Calculated properties

According to r²SCAN, F on N's site with added H near the interface of Si3N4 on the polar faces of GaN (3.2 Å into the GaN from interface 1, the Ga face, (0001), of GaN against Si3N4) (remark: one site in one model; shallow levels aren't counted; its depth differs with its charge) has an equilibrium trap charge state with the Fermi level at Ev of GaN of 3 e and a charge state with the lowest formation energy for EF at the CBM of GaN of 1 e.